First-principles data

When an O dangling bond with one Si backbond close to the interface of SiO<sub>2</sub> on Si(110) (5.7 Å into the amorphous SiO2 from interface 1, total charge 0, reaction: O-H + H′2 → O-H′ + HH′) is calculated with r2SCAN (remark: one path at one site in one model; only H's modes are counted; the same calculation in HSE06 missed its lab check), the ΔE<sub>ZPE</sub>‡ (forward, H) is -0.047 eV, the ZPE correction to E<sub>a</sub>,fwd with D in place of H is -0.033 eV, the ΔE<sub>ZPE</sub>,rev (H) is -0.044 eV, the ΔE<sub>ZPE</sub>,rev (D) is -0.031 eV, the ZPE correction to the reaction energy (H) is -0.003 eV and the zero-point energy contribution to ΔE of reaction, with deuterium is -0.002 eV.